* Hg$_2$CdF$_8$ (P$\bar{1}$): r²SCAN+rVV10 hole mass (at 3° from b) 2.5 m_e, hole mass (at 6° from the normal to the ab plane) 24 m_e
* ScPtCu$_4$ (F$\bar{4}$3m): DFT-r2SCAN absorption of a small sphere in water (400 to 700 nm) 15 μm²/μm³, absorption of a small sphere in water (700 to 1350 nm) 7.6 μm²/μm³
* Y6Rh2Sn (Immm): DFT-r2SCAN plasma frequency 1.71 eV, rms Fermi velocity 2.16 ×10⁵ m/s, resistivity times mean free path 40.0 ×10⁻¹⁶ Ω m², lowest plasma frequency 1.48 eV, highest plasma frequency 2.04 eV, resistivity times mean free path along best axis 27.4 ×10⁻¹⁶ Ω m²
* Pd$_6$AgZn (C2/m): DFT-r2SCAN electrons per atom (filled shells, Pd 4d) 9.4, band centre from the Fermi level (filled shells, Pd 4d) -2.38 eV, electrons per atom (filled shells, Ag 4d) 9.8, band centre from the Fermi level (filled shells, Ag 4d) -4.28 eV, electrons per atom (filled shells, Zn 3d) 10, band centre from the Fermi level (filled shells, Zn 3d) -6.92 eV